Simulation summary

Crystal & System & Functional & Remark & Minimum Al–O bond length [Å] & d_max(Al–O) [Å] & Al–Cl bond length to the adsorbate [Å] \\
\hline
a-Al2O3 functionalized with OH at 7.2 groups/nm² & surface Al atom (bonded to 5 O, and to Cl of the adsorbate; 1.9 Å below the adsorbate-free surface's top heavy atom) beside intact adsorbed InCl3, coverage 0.90 × 10¹⁴ cm⁻² & r2SCAN+rVV10 & one small patch, and a learned potential made the glass; the surface is metastable, as it has a lower form; a bond of the surface opens & 1.85 & 2.11 & 2.31 \\